Computed values

Tris(dimethylamino)silane adsorbed on a full inhibitor layer of aniline (bound by aniline → C6H6N* + ½ H2; 2.0 per nm²), less one molecule per cell, on bare W(110) (1.48 nm² cell) was studied in transition-state theory on rev-vdW-DF2//r2SCAN+rVV10 (remark: not checked against measurements; with estimated vibrations), where its Arrhenius activation energy of molecular desorption (250 °C) equals 1.37 eV, its log10 of the rate constant of molecular desorption in s⁻¹ (150 °C) equals 4.8, its log10 of the rate constant of molecular desorption in s⁻¹ (250 °C) equals 7.9 and its log10 of the rate constant of molecular desorption in s⁻¹ (350 °C) equals 10.0.
RuO4 adsorbed on a full inhibitor layer of pivalic acid (bound by tBuCOOH + OH* → C5H9O2* + H2O; 2.8 per nm²) on amorphous SiO2 with 4.1 OH/nm² (simulation cell cross-section 1.45 nm²) was studied in transition-state theory on optB88-vdW//r2SCAN+rVV10 (remark: not checked against measurements; one patch of a glass that a learned potential made; the slab has a lower form; with estimated vibrations), where its Arrhenius activation energy of molecular desorption (250 °C) equals 0.57 eV, its log10 of the rate constant of molecular desorption in s⁻¹ (150 °C) equals 8.6, its log10 of the rate constant of molecular desorption in s⁻¹ (250 °C) equals 10.0 and its log10 of the rate constant of molecular desorption in s⁻¹ (350 °C) equals 10.8.
(cyclopentadienyl)tris(dimethylamido)hafnium adsorbed on a full inhibitor layer of iodoethane (bound by EtI → C2H5* + I*; 1.7 per nm²), less one molecule per cell, on amorphous HfO2 with 6.7 OH/nm² (simulation cell cross-section 1.19 nm²) was studied in transition-state theory on HSE06-D3(BJ)//r2SCAN+rVV10 (remark: not checked against measurements; one patch of a glass that a learned potential made; with estimated vibrations), where its Arrhenius activation energy of molecular desorption (250 °C) equals 1.51 eV, its log10 of the rate constant of molecular desorption in s⁻¹ (150 °C) equals 1.1, its log10 of the rate constant of molecular desorption in s⁻¹ (250 °C) equals 4.6 and its log10 of the rate constant of molecular desorption in s⁻¹ (350 °C) equals 6.9.
Bis(cyclopentadienyl)ruthenium adsorbed on hydroxylated monoclinic ZrO2(-111) with 4.5 bridging OH nm⁻² (simulation cell cross-section 1.33 nm²) was studied in transition-state theory on r2SCAN+rVV10 (remark: not checked against measurements), where its Arrhenius activation energy of molecular desorption (250 °C) equals 0.77 eV, its log10 of the prefactor of molecular desorption in s⁻¹ (250 °C) equals 16.6, its log10 of the rate constant of molecular desorption in s⁻¹ (150 °C) equals 7.5, its log10 of the rate constant of molecular desorption in s⁻¹ (250 °C) equals 9.3, its log10 of the rate constant of molecular desorption in s⁻¹ (350 °C) equals 10.4 and its log10 of the rate constant of molecular desorption in s⁻¹ (450 °C) equals 11.3.
Within transition-state theory on rev-vdW-DF2//r2SCAN+rVV10, tricarbonyl(trimethylenemethane)ruthenium adsorbed on O-precovered Ru(0001) (θ = 0.25 ML, hcp hollows, 2×2 structure) (simulation cell cross-section 1.01 nm²) (remark: not checked against measurements) is found to have a Arrhenius activation energy of molecular desorption (250 °C) of 2.76 eV, a log10 of the rate constant of molecular desorption in s⁻¹ (150 °C) of -12.2, a log10 of the rate constant of molecular desorption in s⁻¹ (250 °C) of -5.9, a log10 of the rate constant of molecular desorption in s⁻¹ (350 °C) of -1.6 and a log10 of the rate constant of molecular desorption in s⁻¹ (450 °C) of 1.4.
Within transition-state theory on ωB97M-V//r2SCAN+rVV10, (cyclopentadienyl)tris(dimethylamido)hafnium adsorbed on a full inhibitor layer of CF3COOH (bound by CF3COOH + NH2* → C2O2F3* + NH3; 3.4 per nm²), less one molecule per cell, on a-Si3N4 with 4.3 NH2/nm² and 4.3 NH/nm² (simulation cell cross-section 1.16 nm²) (remark: not checked against measurements; one patch of a glass that a learned potential made; the slab has a lower form; with estimated vibrations) is found to have a Arrhenius activation energy of molecular desorption (250 °C) of 1.00 eV, a log10 of the rate constant of molecular desorption in s⁻¹ (150 °C) of 7.2, a log10 of the rate constant of molecular desorption in s⁻¹ (250 °C) of 9.5 and a log10 of the rate constant of molecular desorption in s⁻¹ (350 °C) of 11.0.
Within transition-state theory on optB88-vdW//r2SCAN+rVV10, bis(ethylcyclopentadienyl)ruthenium adsorbed on a full inhibitor layer of 2,2,6,6-tetramethyl-3,5-heptanedione (enol) (bound by Hthd → C11H19O2* + ½ H2; 1.3 per nm²) on bare Cu(111) (1.48 nm² cell) (remark: not checked against measurements; the inhibitors move aside, over an unknown barrier; with estimated vibrations) is found to have a Arrhenius activation energy of molecular desorption (250 °C) of 0.92 eV, a log10 of the rate constant of molecular desorption in s⁻¹ (150 °C) of 7.3, a log10 of the rate constant of molecular desorption in s⁻¹ (250 °C) of 9.4 and a log10 of the rate constant of molecular desorption in s⁻¹ (350 °C) of 10.8.
Within transition-state theory on optB88-vdW//r2SCAN+rVV10, RuO4 adsorbed on a full inhibitor layer of ethanethiol (bound by EtSH → C2H5S* + ½ H2; 5.0 per nm²) on bare TiN(100) (1.78 nm² cell) (remark: not checked against measurements; the adsorbed precursor is ionized, so this holds only at about one per cell; with estimated vibrations) is found to have a Arrhenius activation energy of molecular desorption (250 °C) of 0.62 eV, a log10 of the rate constant of molecular desorption in s⁻¹ (150 °C) of 8.0, a log10 of the rate constant of molecular desorption in s⁻¹ (250 °C) of 9.4 and a log10 of the rate constant of molecular desorption in s⁻¹ (350 °C) of 10.4.
Butanethiol adsorbed on Si(100)-2×1 fully covered by H–Si–Si–NH2 dimers with the same orientation along the row (simulation cell cross-section 1.18 nm²) was studied in transition-state theory on rev-vdW-DF2//r2SCAN+rVV10 (remark: not checked against measurements), where its Arrhenius activation energy of molecular desorption (250 °C) equals 0.42 eV, its log10 of the rate constant of molecular desorption in s⁻¹ (150 °C) equals 11.5 and its log10 of the rate constant of molecular desorption in s⁻¹ (250 °C) equals 12.5.
Tricarbonyl(trimethylenemethane)ruthenium adsorbed on a full inhibitor layer of butylphosphonic acid (bound by BuPO3H2 + OH* → PC4H10O3* + H2O; 1.4 per nm²), less one molecule per cell, on amorphous WO3 with 4.1 OH/nm² (model of the native oxide on W) (simulation cell cross-section 1.46 nm²) was studied in transition-state theory on HSE06-D3(BJ)//r2SCAN+rVV10 (remark: not checked against measurements; one patch of a glass that a learned potential made; with estimated vibrations), where its Arrhenius activation energy of molecular desorption (250 °C) equals 0.75 eV, its log10 of the rate constant of molecular desorption in s⁻¹ (150 °C) equals 8.6, its log10 of the rate constant of molecular desorption in s⁻¹ (250 °C) equals 10.4 and its log10 of the rate constant of molecular desorption in s⁻¹ (350 °C) equals 11.5.
Bis(tert-butylimido)bis(dimethylamido)molybdenum adsorbed on a full inhibitor layer of bis(dimethylamino)dimethylsilane (bound by SiMe2(NMe2)2 + H* → SiC4H12N* + C2H7N; 1.8 per nm²), less one molecule per cell, on amorphous Al2O3 with 7.2 OH/nm² (simulation cell cross-section 1.11 nm²) was studied in transition-state theory on ωB97M-V//r2SCAN+rVV10 (remark: not checked against measurements; crowded by its periodic images; it binds more strongly between the inhibitors; one patch of a glass that a learned potential made; rates may be too high at low temperature; the slab has a lower form; with estimated vibrations), where its Arrhenius activation energy of molecular desorption (250 °C) equals 1.29 eV, its log10 of the rate constant of molecular desorption in s⁻¹ (150 °C) equals 4.3, its log10 of the rate constant of molecular desorption in s⁻¹ (250 °C) equals 7.3 and its log10 of the rate constant of molecular desorption in s⁻¹ (350 °C) equals 9.2.
Within transition-state theory on rev-vdW-DF2//r2SCAN+rVV10, butanethiol adsorbed on clean (100)-oriented TiC surface (simulation cell cross-section 1.21 nm²) (remark: not checked against measurements) is found to have a Arrhenius activation energy of molecular desorption (250 °C) of 0.85 eV, a log10 of the rate constant of molecular desorption in s⁻¹ (150 °C) of 7.3, a log10 of the rate constant of molecular desorption in s⁻¹ (250 °C) of 9.3, a log10 of the rate constant of molecular desorption in s⁻¹ (350 °C) of 10.6 and a log10 of the rate constant of molecular desorption in s⁻¹ (450 °C) of 11.5.